First-principles data

(010) laurionite-type HPbOI surface, thickness t = 10.4 Å by rMS-RPBEl → EA 2.24 eV